DFT results

the gas-phase dissociation SiMe3F⁺ → SiMe3⁺ + F was studied in ωB97M-V//ωB97X-D3(BJ) (remark: not checked against measurements), where its ΔE of dissociation at 0 K equals 3.15 eV.